crystal	symmetry	case	theory	remark	result	experiment
Ca₂HgSb (calcium mercury antimonide)	Fm3̄m	biaxially strained by +1% in the (111) plane	LAK	-	density of electronic states g(E) within roughly 0.2 eV on either side of the Fermi level 0.723 states/eV per atom; ⟨v_F⟩ 5.770 10⁵ m/s	-
HfZrS₃Se	P3m1	biaxially strained by +3.6% in the (0001) plane	PBE+D3(BJ)	-	cell parameter a 3.774 Å; c 11.46 Å; crystallographic density D_x 5.226 g/cc; mean nearest-neighbour (NN) spacing 2.595 Å; shortest Se–neighbor distance in the first coordination shell 2.710 Å; maximum first-shell bond length around selenium 2.710 Å	-
HfZr₂N₃ (hafnium zirconium nitride)	P3̄m1	-	PET-MAD-S 1.6 (machine-learned potential)	-	single-crystal elastic constant C44 170.4 GPa; VRH Poisson's ratio 0.243; longitudinal sound velocity v_l (polycrystalline) 6.448 km/s; transverse acoustic velocity v_T in polycrystalline form 3.756 km/s; θ_D from elastic constants 541.9 K	-
h-BN	P6₃/mmc	-2.4% [112̄0] uniaxial strain	revPBE	doubtful	directional harmonic mean hole mass ⟨1/m_h*⟩⁻¹ 0.917 mₑ	-
Cu-Pd-Ni-Zn compound CuPdNiZn	F4̄3m	-	LDA	-	⟨v_F⟩ 6.925 10⁵ m/s	-
CsCl-type CsF	Pm3̄m	-	PBEsol	-	bulk modulus B_0 32 GPa	CsF (NaCl structure, Fm-3m): bulk modulus 23.5 GPa (298 K, adiabatic)
Sr₂TaSnO₆ (strontium tantalum tin oxide)	P4/mmm	-	MACE-MPA-0 (machine-learned potential)	-	V/N 13.9 Å³/atom	-
Sr₂AlBiO₆ (strontium aluminum bismuth oxide)	Fm3̄m	-	r²SCAN	-	V/N 12.6 Å³/atom	-
InGaAsSb	P3m1	biaxially strained by -1.2% in the (0001) plane	LDA	-	density of electronic states g(E) within roughly 0.2 eV on either side of the Fermi level 0.135 states/eV per atom	-
TiV	P-6m2	-	MS2	-	calculated E_gap 0.00 eV	-
Li₃Mn₄FeO₈ (lithium manganese iron oxide)	P1̄	-	PBE+U	-	maximum site-projected spin moment 4.420 μB	-
Mn₅Re₂O₁₂ (manganese rhenium oxide)	C2/m	-	PBE+U	-	cell parameter a 11.03 Å; unit-cell edge length b 5.607 Å; c 7.884 Å; lattice angle β of the conventional cell 108.5 °	-